First-principles data

When a lone Co adatom on the Cr-alloyed Mo(110) surface, with Cr in 25% of top-layer sites is calculated with r2SCAN+rVV10 (remark: this method missed its lab check on metal adatoms; functionals disagree on its spin; the added element's arrangement is assumed), the adsorption energy relative to the free atom (negative = bound) is -4.217 eV.
We ran r2SCAN+rVV10 on a single Nb atom adsorbed on monolayer 1T-ZrS2 (remark: this method missed its lab check on metal adatoms) and found that its adsorption energy relative to the free atom (negative = bound) is -5.014 eV.
When an isolated Ru adatom on 2 ML of pseudomorphic Ti on Ta(110) is calculated with r2SCAN+rVV10 (remark: this method missed its lab check on metal adatoms; the added element's arrangement is assumed), the adsorption energy relative to the free atom (negative = bound) is -6.774 eV.
When a H adatom on Al(100) is calculated with PBEsol (remark: not checked against measurements), the adsorption energy relative to the free atom (negative = bound) is -2.334 eV.
We ran r2SCAN+rVV10 on one Ta atom adsorbed on the Cu(111) slab with an applied equibiaxial tensile strain of 1.5% (remark: this method missed its lab check on metal adatoms) and found that its adsorption energy relative to the free atom (negative = bound) is -4.116 eV.
We ran HSE06+D3(BJ)//r2SCAN+rVV10 on a lone C ad-atom directly on GaAs(110), with no layer in between (remark: not checked against measurements; the adatom is metastable, as it's lower once it enters or rearranges the surface) and found that its adsorption energy relative to the free atom (negative = bound) is -3.912 eV.
When a single Cu adatom on bare C54-TiSi2(001) is calculated with rev-vdW-DF2 (remark: the same calculation in r2SCAN+rVV10 missed its lab check on metal adatoms; the adatom is only metastable, as it can enter the surface; the adatom is metastable, as it's lower once it enters or rearranges the surface; the thin slab distorts; the surface is metastable, as it has a lower form), the adsorption energy relative to the free atom (negative = bound) is -3.566 eV.
When a Zr adatom on Au(111) is calculated with PBEsol (remark: the same calculation in r2SCAN+rVV10 missed its lab check on metal adatoms; the adatom is metastable, as it's lower once it enters or rearranges the surface), the adsorption energy relative to the free atom (negative = bound) is -5.437 eV.
We ran RPBE on a Pd adatom on Mg(0001) (remark: the same calculation in r2SCAN+rVV10 missed its lab check on metal adatoms) and found that its adsorption energy relative to the free atom (negative = bound) is -3.282 eV.
When a lone Cr ad-atom directly on TaC(100), with no layer in between is calculated with rev-vdW-DF2 (remark: the same calculation in r2SCAN+rVV10 missed its lab check on metal adatoms), the adsorption energy relative to the free atom (negative = bound) is -2.207 eV.
We ran r2SCAN+rVV10 on an isolated Co adatom on 2 ML of pseudomorphic Ir on Rh(111) (remark: this method missed its lab check on metal adatoms; the program warned about an electronic state; the slab's magnetism may be an artefact; the added element's arrangement is assumed) and found that its adsorption energy relative to the free atom (negative = bound) is -4.143 eV.
When a Si adatom on Pt(100) is calculated with RPBE (remark: not checked against measurements), the adsorption energy relative to the free atom (negative = bound) is -6.825 eV.
When a F adatom on W(211) is calculated with RPBE (remark: not checked against measurements), the adsorption energy relative to the free atom (negative = bound) is -5.465 eV.
We ran HSE06+D3(BJ)//r2SCAN+rVV10 on an adsorbed Cr monomer on Si(100)-(2×1) with one Cl at each end of every surface dimer (remark: the same calculation in r2SCAN+rVV10 missed its lab check on metal adatoms; the adatom is metastable, as it's lower once it enters or rearranges the surface; may depend on the cell and k-mesh) and found that its adsorption energy relative to the free atom (negative = bound) is -2.023 eV.
When a single Hf adatom on Ru(10-10) is calculated with PBEsol (remark: the same calculation in r2SCAN+rVV10 missed its lab check on metal adatoms), the adsorption energy relative to the free atom (negative = bound) is -8.149 eV.
When a lone Mn ad-atom directly on InP(110), with no layer in between is calculated with r2SCAN+rVV10 (remark: this method missed its lab check on metal adatoms; the adatom is metastable, as it's lower once it enters or rearranges the surface), the adsorption energy relative to the free atom (negative = bound) is -2.500 eV.